Cr2IrC (space group P63/mmc)
functional: DFT (r2SCAN)
n(Cr 3d) per atom summed over filled states: 5.0
occupied Cr 3d band center relative to the Fermi level: -2.81 eV
n(Ir 5d) per atom summed over filled states: 7.9
occupied Ir 5d band center relative to the Fermi level: -3.51 eV
n(C 2p) per atom summed over filled states: 3.3
occupied C 2p band center relative to the Fermi level: -4.93 eV

Ca6Bi3P (space group C2/m, monoclinic)
functional: hybrid DFT (HSE06)
theoretical Eg^dir: 1.23 eV
theoretical Eg^SOC: 0.82 eV
theoretical direct gap Eg,dir with spin-orbit coupling included: 0.82 eV

La4MnCl5 (space group C2/m, monoclinic)
functional: r²SCAN+rVV10
magnetization: 0.080 T
spin polarisation at the Fermi level: 36 %

ZnIn6Bi (space group C2/m, monoclinic)
functional: DFT (r2SCAN)
optical absorption per unit volume of a small spherical particle in water between 400 and 700 nm: 5.1 μm²/μm³
optical absorption per unit volume of a small spherical particle in water between 700 and 1350 nm: 1.5 μm²/μm³

Na3YbCl6 (space group R3, rhombohedral)
functional: r²SCAN+rVV10
largest magnetic moment from the spin density integrated over an atomic sphere: 0.89 Bohr magnetons

iron oxyfluoride (space group Pmn21, orthorhombic)
functional: hybrid DFT (HSE06)
theoretical E_gap: 3.90 eV

Hf2FeNiIr2Al2 (space group P-4m2)
functional: DFT (r2SCAN)
volume per atom: 14.8 Å^3/atom

CuOsCl6 (space group C2/m, monoclinic)
functional: r²SCAN+rVV10 shifted to the HSE06 gap
theoretical blueshift of the absorption onset from the bandgap: 0.00 eV
lowest photon energy with direct absorption coefficient α_dir ≥ 10 μm⁻¹: 2.95 eV
linear absorption coefficient (direct transitions, 589 nm): 0.96 per μm
ideal solar cell efficiency for a 0.5 μm thick absorber with direct absorption only: 23.4 %